First-principles data

thermal ALD of Ru on Ru(0001) from Ru(PhEt)(chd), then H2, doses: 10 Pa for 2 s then 100 Pa for 10 s, with 5 s purges, PhEt: ethylbenzene, chd: 1,3-cyclohexadiene; a mean-field microkinetic model on optB88-vdW//rev-vdW-DF2 (worse than guessing on published processes) (remark: this model missed its lab check; the model has no sink for the precursor's carbon, so any that stays limits growth; no growth of Ru, with solid C favoured; that may be false, as this functional puts deposition too far uphill; not yet steady); net number of Ru atoms deposited per unit area per cycle at 200 °C 0.026 atoms/nm²
AlN (aluminum nitride), K$_{Al}$ defect, ground-state structure at each charge state q; HSE (remark: the spin is unsure; not checked against measurements); (0/1-) level relative to the valence band maximum 1.68 eV; d(E$_{T}$ − E$_{V}$)/dp, 0/-1 level 3 meV/GPa; d[E$_{C}$ − ε(0/-1)]/dP 41 meV/GPa
4H-silicon carbide (P6$_{3}$mc, No. 186), v$_{Si}$–v$_{Si}$ center, at the h site of Si and the k site of Si, spin moment 6 μB in charge state -2 and 5 μB in charge state -3, metastable in charge states -2 and -3; HSE (remark: the same atoms are lower as another defect; the pair isn't bound at some charges); offset ΔQ of the potential energy curve minima for charge states -2 and -3 0.72 amu^½ Å; largest single-atom relaxation between charge states -2 and -3 0.05 Å
Li1 Ni2 Si1 (Fm$\bar{3}$m, No. 225), relaxed using the r2SCAN functional; LAK; ρ₀λ product (constant mean free path approximation) 6.38 ×10⁻¹⁶ Ω m²
aqueous-phase oxidation of Si(GeH$_{3}$)$_{2}$F-GeH$_{3}$ (a model cluster for SiGe) with H$_{2}$O$_{2}$ at the Si-Ge bond, explicit solvation by 3 extra waters, 1 molar etchant, oxidation in more than one elementary step; r2SCAN-D4/SMD//B3LYP-D4 (remark: this method missed its lab check; the change with temperature is unreliable; ωB97M-V's barriers for Ge and SiGe are far above those from measured etch rates); lg(k/s⁻¹) per bond from Eyring theory at 80 °C and c(etchant) = 1 mol/L 3.3
gaseous CoOCl2⁻, quintet, anion of: dichlorooxocobalt; ωB97X-D3(BJ); zero-point energy 0.121 eV
gas-phase dissociative electron attachment e⁻ + MoCl3(OiPr) → MoCl3 + OiPr⁻; ωB97M-V//ωB97X-D3(BJ) (remark: not checked against measurements); 0 K thermochemical threshold energy 1.62 eV
non-crystalline In–Ga–Zn oxide with [In]:[Ga]:[Zn] = 4:2:3, In atom (bonded to 6 O; 3.21 Å from the defect) at interstitial H (charge -1; as H on metal; nearest metals Zn at 1.7 Å, In at 2.0 Å, Zn at 2.4 Å, Ga at 3.2 Å and In at 3.2 Å); r²SCAN (remark: not checked against measurements; a learned potential made the glass; usually not the lowest form at this charge; without the cell's charged background, about 0.2 eV higher per unit of positive charge; with the core hole its sign may differ); initial-state In 1s core-level binding energy shift relative to the In average in the defect-free film -0.11 eV; initial-state In 1s core-level shift (CLS) from the same atom's binding energy in the pristine structure -0.25 eV
amorphous Al$_{2}$O$_{3}$ surface bearing 7.2 OH groups per nm², reaction Mo(CO)6 → Mo(CO)5* + CO at a full inhibitor layer of acetic acid (bound by AcOH + OH* → C2H3O2* + H2O; 5.4 per nm²), slab cell with a surface area of 1.11 nm²; optB88-vdW//r2SCAN+rVV10 (remark: not checked against measurements; a surface atom is drawn up, over an unknown barrier; an unconfirmed saddle; one patch of a glass that a learned potential made; the reference layer relaxed to a lower form; the slab has a lower form); energy of the transition state with respect to the separated reactants 1.94 eV; barrier height measured from the adsorbed state 2.63 eV
otherwise H-covered Si(110), band of the Si-H stretch of SiH bonded to Ge and two Si (one mode per cell) at the reacting site before the step Cl* + H* → HCl(g) (at two bonded surface atoms (Ge-Cl and Ge-H)), 1.3 nm² cell; r2SCAN+rVV10; average length of the bonds undergoing the stretching vibration 1.492 Å; Cartesian interatomic force constant along the bond 16.1 eV/Å²
α-AlF$_{3}$(11$\bar{2}$0) slab, reaction Al(hfac)* + 2 F* → Al vacancy + AlF2(hfac)(g) at a top Al atom (originally bonded to 5 F), A = 1.39 nm² per surface cell; r2SCAN+rVV10 (remark: not checked against measurements); etch product desorption energy 4.66 eV
tetragonal HfO$_{2}$ (P42/nmc), in-plane lattice fixed to the polar phase's (111) plane at -3% biaxial strain, most stable orientation of this phase; r2SCAN+rVV10 (remark: not checked against measurements; the tetragonal cell is distorted, and is tetragonal only on average); mean optical dielectric constant 4.52
Mo$_{5}$Si$_{3}$ (pentamolybdenum trisilicide) (I4/mcm, No. 140), v$_{Si}$ defect, Si on Wyckoff site 8h; r²SCAN; Ω$_{rel}$ (supercell size: 192 sites) -5.1 Å³; distance from the vacancy to the nearest Mo atom 2.47 Å
amorphous WO$_{3}$ with 4.1 OH/nm² (model of the native oxide on W), Hf(NO3)4 adsorbed, slab cell with a surface area of 1.46 nm²; optB88-vdW//r2SCAN+rVV10 (remark: not checked against measurements; one patch of a glass that a learned potential made); energy of molecular adsorption, with negative values meaning bound -1.53 eV
gas-phase reaction Te(OEt)2 → Te(OEt) + OEt; a collision-limit estimate on PBE0-D3(BJ) (remark: not checked against measurements); upper limit of log10 k∞ (k∞ in s⁻¹) at 200 °C -3.9; upper limit of log10 k∞ (k∞ in s⁻¹) at 300 °C 0.4; upper limit of log10 k∞ (k∞ in s⁻¹) at 400 °C 3.4
gas-phase reaction cyclo[C(CH2CH3)(SiI3)CHCHCHCH] → cyclo[C(CHCH3)CHCHCHCH] + SiHI3; transition-state theory on ωB97M-V//PBE0-D3(BJ) with Lindemann falloff (remark: this method missed its lab check on main-group rates); log10 of the first-order rate constant in s⁻¹ at 300 °C under 100 Pa of N$_{2}$ -13.8
adsorbate-free Mo(110), surface Mo atom (bonded to H and 10 Mo; level with the adsorbate-free surface's top heavy atom; one of 6 alike) beside the adsorbed product of the step SiH2* → SiH* + H* (earlier: SiH4 dissociates at its bond to H, then the fragment gives H to the face), adsorbate coverage of 0.89 per nm²; r2SCAN on r2SCAN+rVV10 geometries (remark: the product may have lower forms); Mo Bader charge (ground state) 0.08 e; Q$_{Bader}$ of Mo (final state, incl. core-hole charge) -0.36 e; peak-to-peak variation of the initial-state molybdenum 3d5/2 shift among like atoms 0.06 eV
Si dangling bond back-bonded to three O atoms near the interface of SiO$_{2}$ on Si$_{0.75}$Ge$_{0.25}$(110) strained to Si, 4.3 Å into the amorphous SiO2 from interface 2, Fermi level at the VBM of Si0.75Ge0.25, against H2 molecules; r²SCAN (remark: one site in one model; not checked against measurements); defect formation energy at charge +1, measured from the H-passivated configuration of the site 1.63 eV; defect formation energy at charge 0, measured from the H-passivated configuration of the site 1.92 eV
gaseous Si(NCO)⁺, singlet, cation of: (isocyanato)silicon; ωB97X-D3(BJ); zero-point energy 0.385 eV; harmonic wavenumber of the lowest-frequency vibration 118 cm-1; max. harmonic vib. freq. 2416 cm-1
low quartz (silicon dioxide), Y$_{Si}$ defect; r²SCAN (remark: this charge state isn't settled); Bader charge of the Y atom in charge state +2 2.31 e
an interstitial N2 molecule in amorphous In-Ga-Zn oxide (In:Ga:Zn = 10:1:1), at a site beside a void where it rests at charge 0 as an N2 molecule, with N bonded to In at 2.64 Å, and N bonded to In at 2.47 Å, Fermi level at the conduction band minimum, against N2 gas; r²SCAN (remark: a learned potential made the glass; not checked against measurements; without dispersion; one site in one model; includes a lasting rearrangement of the glass); charged-state formation energy (q = 0) 1.37 eV
freestanding ZrO$_{2}$ membrane with (001) faces and 6 cation layers, derived from the tetragonal P42/nmc polymorph, planes indexed using lattice constants 3.6, 3.6, 5.2 Å, surface oxygen replaced by NH, 1 on each face of the 26 Å² cell; LDA on r2SCAN+rVV10 geometries (remark: not checked against measurements); surface energy σ (mean of both faces, relative to the crystal and free NH3 and H2O at 0 K) 2.3 J m⁻²; excess energy over the bulk monoclinic (P21/c) polymorph and free NH$_{3}$ and H$_{2}$O molecules at 0 K 667.4 meV per cation; polymorph energy of the bulk from which the slab was cut, measured from the monoclinic (P21/c) bulk 54.7 meV per cation; ΔE$_{rxn}$ of the bare slab with NH$_{3}$, evolving H$_{2}$O, per O exchanged for NH (negative if exothermic) 0.992 eV
wz-GaN with a cation-site Lu concentration of 16.7%, ε = +2% (biaxial), (0001) film, Ga$_{40}$Lu$_{8}$N$_{48}$ SQS supercell, collective wurtzite-to-wurtzite inversion via the layered-hexagonal geometry; GGA-PBEsol (remark: the same calculation in r2SCAN+rVV10 missed its lab check; real films switch at far lower fields); E$_{c}$ (intrinsic, max. path slope, forward) 28.0 MV/cm; intrinsic coercive field from the maximum slope of the switching path, backward 28.3 MV/cm
an extra K atom in amorphous Ga2O3, charge +1, mean over cells; r2SCAN+rVV10 on r2SCAN geometries (remark: not checked against measurements; a learned potential made the glass; a lower path may be missing); migration barrier over 10 Å from the lowest-energy site 3.46 eV
NH$_{2}$/NH-terminated amorphous Si$_{3}$N$_{4}$ (4.3 NH$_{2}$/nm², 4.3 NH/nm²), reaction N-H* + Hf(NEtMe)4 → N-Hf(NEtMe)3* + HNEtMe (Hf(NEtMe)4 = tetrakis(ethylmethylamido)hafnium) at a full inhibitor layer of butanal (bound by butanal → C4H8O*; 0.9 per nm²), slab cell with a surface area of 1.16 nm²; r2SCAN+rVV10 (remark: not checked against measurements; its edge-sharing tetrahedra may be unusually reactive; one patch of a glass that a learned potential made; the slab has a lower form); energy of the transition state with respect to the separated reactants -0.68 eV; change in transition-state energy on inhibition, inhibited minus uninhibited, most favourable site on each surface 0.09 eV; ΔE$_{rxn}$ (separated reactants → adsorbed products) -1.30 eV; reaction energy including product desorption, relative to the separated reactants -0.80 eV
the first intermediate in the aqueous cleavage of the Ta-O bond of TaO(OH)2-OTaO(OH)2 (a cluster model of Ta2O5) by two HF, 3 further explicit waters, etchant at 1 mol/L, its parts already together, a path on which the metal first binds the new group; at this point: with the bond whole and a new group other than water on the metal; ωB97M-V/SMD//B3LYP-D4; Ta–O(leaving group) Wiberg bond index 0.77; central Ta atomic charge (IAO) 2.03 e; IAO atomic charge on the departing O atom -0.79 e; Wiberg index of the Ta–F bond just formed 0.63
fluorine atom adsorbed on the (110) surface of tungsten, F at 1.8 at./nm², strongest binding site; rev-vdW-DF2; F vib. freq. (fixed host, min. of 3 modes) 58 cm-1; middle of the three vibrational frequencies of F (host atoms fixed) 176 cm-1; frozen-host frequency of the hardest of the three vibrational modes of the fluorine atom 400 cm-1
gaseous InH(OMe), name: hydrido(methoxo)indium; PBE0-D3(BJ)//ωB97X-D3(BJ) (remark: not checked against measurements); vertical ionization energy 7.92 eV; first adiabatic ionization energy 7.01 eV; vertical electron affinity (VEA) 1.28 eV; adiabatic electron affinity (AEA) 1.76 eV; anion vertical detachment energy 2.05 eV
a-InGaZnO$_{4}$ cooled at a rate of 3 × 10¹² K/s, Zn atom (bonded to 4 O at 1.90 to 2.00 Å), pristine, quenched model 3; r2SCAN with semicore states (remark: such values missed their lab check; a learned potential made the glass); C_Q(⁶⁷Zn) -19.3 MHz
amorphous Ga-Zn-O with Ga:Zn = 2:1, O atom (bonded to 3 Ga at 1.88 to 1.95 Å), pristine, quenched model 1; r²SCAN (remark: such values missed their lab check; a learned potential made the glass); oxygen-17 quadrupolar coupling C_Q 6.74 MHz; quadrupolar asymmetry 0.24
nucleophilic cleavage of the Ge–H bond in GeH(GeH$_{3}$)(OH)–H (a cluster model for Ge) by the F⁻ anion in aqueous media, 3 extra explicit H2O, [etchant] = 1 M, associative alternative to the lowest pathway found; PBE0-D3(BJ)/SMD//B3LYP-D4 (remark: this method missed its lab check; ωB97M-V's barriers for Ge and SiGe are far above those from measured etch rates); Gibbs free energy barrier at 25 °C (largest rise from the reactants or any preceding minimum) 145.5 kJ mol⁻¹
reaction Cu(hfac)(vtms)* + H* → Cu(vtms)* + Hhfac* on Al-terminated θ-CuAl2(001), Hhfac: hexafluoroacetylacetone (enol), hfac: hexafluoroacetylacetonate, vtms: vinyltrimethylsilane, SiC5H12; harmonic transition-state theory on optB88-vdW//rev-vdW-DF2 (remark: the same calculation in rev-vdW-DF2 missed its lab check on barriers; only an estimate, as no saddle converged); log10 of the forward rate coefficient in s⁻¹ per surface site at 200 °C, for unit coverages of the reactants 3.0; log10 of the forward rate coefficient in s⁻¹ per surface site at 300 °C, for unit coverages of the reactants 4.8; log10 of the forward rate coefficient in s⁻¹ per surface site at 400 °C, for unit coverages of the reactants 6.0; log10(k$_{rev}$/s⁻¹) at 300 °C, per site at unit coverages 3.4